Simulation summary

When SiH2Cl2 on Si-terminated NbSi2(10-12) with a preadsorbed CH3O density of 7.8 × 10¹⁴ cm⁻² (A = 1.53 nm²) is calculated with rev-vdW-DF2 (remark: the surface itself rearranges; an adsorbed state may be short-lived; it may split as it lands), the Cl-Si bond length within the adsorbate is 2.06 Å and the Si-H bond length within the adsorbate is 1.48 Å.